Computed values

r2SCAN run on Zr2MoGe2 (space group P4/mbm, tetragonal) finished: E_form = -0.75 eV per atom